DFT results

| crystal | space group | system | functional | remark | result |
|---|---|---|---|---|---|
| Zn4Au2Zr3 | C2/m | - | DFT-PBEsol | - | K0 128 GPa |
| CuY2Mg2 | C2/c | neutral Cu antisite on the Y site, supercell of 30 atoms | DFT (LDA) | - | density of electronic states g(E) within roughly 0.4 eV on either side of the Fermi level 0.823 states/eV per atom |
| Zn3CdS3Se | Cm | - | DFT-PBEsol | - | electron effective mass 0.14 m_e |
| NiSr2O3Cl(100) surface | P4/nmm | 3.8 Å thick film | HISS | doubtful | calculated band gap 1.24 eV |
| La3Mn2N5 | Immm | (100) surface, 7.2 Å film | HISS | not the ground state | net magnetic moment μ 0.66 μB per atom |
| In2AgAsSe2(100) surface | I-4m2 | 4.3 Å thick film | HISS+SOC | - | calculated direct band gap 1.401 eV |
| Sc10Ge3Te3 | P-62m | neutral Sc vacancy (next to 2 Ge, 10 Sc and 3 Te), pure-element reservoirs, 32-atom supercell | DFT-PBEsol | - | defect formation energy 1.87 eV |
| WB | C2/c | Cd substituting for W, 1 in 14 | rev-vdW-DF2 | - | density of electronic states g(E) within roughly 0.4 eV on either side of the Fermi level 0.377 states/eV per atom |
| MgPt5Ga | P4/mmm | In substituting for Ga, 1 in 4 | DFT-r2SCAN | - | density of electronic states g(E) within roughly 0.4 eV on either side of the Fermi level 0.696 states/eV per atom |
| MgScRhPt | P-42m | - | DFT-HSE06 | - | average volume per atom 16.0 Å^3/atom |
| Nb3HfO6 | R-3 | Ta-on-Hf substitution, on 1 of 4 sublattice sites | r2SCAN+D3(BJ) | - | calculated largest Eg near the Fermi energy 0.914 eV; calculated occupied-unoccupied gap 0.077 eV |
| PdY2Ge | Amm2 | - | HSE12 | - | density of electronic states g(E) within roughly 0.2 eV on either side of the Fermi level 0.298 states/eV per atom; avg. Fermi velocity vF 4.761 10⁵ m/s |
| strontium dialuminate | C2/c | Hf-on-Al substitution (site 2 of 2), on 1 of 8 sublattice sites | MACE-MPA-0 (machine-learned potential) | - | ΔE_sub 0.44 eV |
| GaRu3NiY4 | Cm | - | DFT-PBEsol | - | average volume per atom 19.7 Å^3/atom |
| YRuIrSi2 | I-4m2 | - | MACE-MPA-0 (machine-learned potential) | - | VRH shear modulus G 79.88 GPa; E_VRH 205.2 GPa; stiffness matrix element C11 265.3 GPa; stiffness matrix element C12 118.3 GPa; stiffness matrix element C13 97.70 GPa; stiffness matrix element C33 272.8 GPa |
| Al2Zr2Si2C5 | R-3m | O-on-C substitution (4-fold site), on 1 of 15 sublattice sites | DFT-HSE06 | - | ΔE_sub -2.36 eV |